{"compound": "InGaZnO4 in a low-density amorphous state at 4.75 g/cm³", "system": "Ga atom (bonded to 4 O; 3.15 Å from the defect) at an O vacancy holding one H (charge -1; as H on metal; the missing O was bonded to 3 In; nearest metals In at 2.0 Å, In at 2.2 Å, In at 2.3 Å, Ga at 3.2 Å and Zn at 3.6 Å)", "method": "HSE06 on r2SCAN geometries", "remark": "such values missed their lab check; a learned potential made the glass; it may ionize in a larger cell; metals trap two of the electrons, and in HSE06 such forms are almost never as stable as charge +1", "quadrupole coupling C_Q of ⁷¹Ga [MHz]": -15.5}